{"formula": "substitutional Li on the Ni site in amorphous Ni₅₀Ta₅₀", "case": "site average", "xc": "DFT-r2SCAN", "remark": "not checked against measurements; a learned potential made the glass; only 2 sites gave a value; sites were chosen for an easy hop of the host's atom", "binding energy to a neighbouring Ni vacancy (positive if they attract) [eV]": -0.25}
{"formula": "substitutional Au on the Ni site in amorphous Ni₅₅W₄₅", "case": "site average", "xc": "DFT-r2SCAN", "remark": "not checked against measurements; a learned potential made the glass; only 1 site gave a value; sites were chosen for an easy hop of the host's atom", "binding energy to a neighbouring Ni vacancy (positive if they attract) [eV]": -0.15}
{"formula": "substitutional Zr on the Ni site in amorphous Ni₅₅W₄₅", "case": "site average", "xc": "DFT-r2SCAN", "remark": "not checked against measurements; a learned potential made the glass; only 1 site gave a value; sites were chosen for an easy hop of the host's atom", "binding energy to a neighbouring Ni vacancy (positive if they attract) [eV]": -0.69}
{"formula": "substitutional In on the Ni site in amorphous Ni₆₀Nb₄₀", "case": "site average", "xc": "RPBE on r2SCAN geometries", "remark": "not checked against measurements; a learned potential made the glass; only 1 site gave a value; sites were chosen for an easy hop of the host's atom", "binding energy to a neighbouring Ni vacancy (positive if they attract) [eV]": 0.22, "barrier to hop into a neighbouring Ni vacancy [eV]": 0.01}